Computed values

| Compound | Space group | System | Functional | Work function φ [eV] | experiment |
|---|---|---|---|---|---|
| orthorhombic NbO4Ti(100) surface | Cmmm, no. 65 | 9.9 Å film | LDA | 4.97 | - |
| RuIr | R-3m | (11-20) surface, 4.0 Å film | rev-vdW-DF2 | 4.95 | - |
| rock-salt TaC | Fm-3m | (110) surface, 6.3 Å film | LDA | 4.22 | TaC (Fm-3m): work function = 3.93 eV (298 K) |
| TiTaRu2 | P4/mmm | (110) surface, 6.6 Å film | GGA-PBEsol | 4.67 | - |
| tetragonal Ge3LaRh(100) surface | I4mm, no. 107 | 8.9 Å film | GGA-PBE | 4.05 | - |
| orthorhombic Ge2MoSi2W(010) surface | Amm2, no. 38 | 9.3 Å film | GGA-PBE | 4.32 | - |
| tetragonal CoHfNiSi2(100) surface | I-4m2, no. 119 | 5.6 Å film | GGA-PBEsol | 4.66 | - |
| rhombohedral CdPb(11-20) surface | R-3m, no. 166 | 10.1 Å film | GGA-PBEsol | 3.92 | - |